Compound; Symmetry; System; Functional; Remark; Result
baddeleyite-type hafnium oxide; -; V(Hf) defect, spin-1/2 center with charge -1 and roughly C1 symmetry; HSE06; the state is in doubt; "net spin magnetization summed over all Hf sites 0.00 electrons; net spin magnetization summed over all O sites 1.00 electrons"
zircon-type hafnium silicate; -; V(O)-V(Si), spin-1/2 center with charge -3, near-Cs symmetry; r2SCAN on HSE06 geometries; -; "net spin magnetization summed over all Hf sites 0.66 electrons; net spin magnetization summed over all O sites 0.32 electrons; net spin magnetization summed over all Si sites 0.02 electrons"
ordered Hf0.5Zr0.5O2; Pc; La(Zr) defect, polar o-phase, (001) planes stacked Hf/Zr/Hf/Zr, q = +2, spin state S = 3/2, local symmetry ~C1; r2SCAN on HSE06 geometries; "a lower, rearranged state exists; the ground state is unsure; the defect's images may have set the spin's place"; "net spin magnetization summed over all Hf sites -0.04 electrons; net spin magnetization summed over all La sites 0.04 electrons; net spin magnetization summed over all O sites 3.06 electrons; net spin magnetization summed over all Zr sites -0.06 electrons"